1. VMoN2 in P3m1, trigonal, P3m1 order with 12% unlike pairs: r2SCAN average DOS within approximately ±0.4 eV of the Fermi level 0.378 states/eV per atom
2. Chevrel-phase LiMo6Se8, -3% biaxial strain in the (0001) plane: PBEsol average DOS within approximately ±0.4 eV of the Fermi level 0.512 states/eV per atom, energy difference ΔE with respect to the unstrained lattice 11.03 meV/atom, average in-plane stress (σ_xx + σ_yy)/2 (tensile > 0) -3.065 GPa
3. TiNb3O8 in Immm, orthorhombic, -3% biaxial strain in the (001) plane: PBEsol average DOS within approximately ±0.4 eV of the Fermi level 0.406 states/eV per atom, energy difference ΔE with respect to the unstrained lattice 37.43 meV/atom, average in-plane stress (σ_xx + σ_yy)/2 (tensile > 0) -18.72 GPa
4. Ti3C2Si in P63/mmc, +1.6% biaxial strain in the (0001) plane: PBEsol average DOS within approximately ±0.4 eV of the Fermi level 0.306 states/eV per atom, energy difference ΔE with respect to the unstrained lattice 7.490 meV/atom, average in-plane stress (σ_xx + σ_yy)/2 (tensile > 0) 6.348 GPa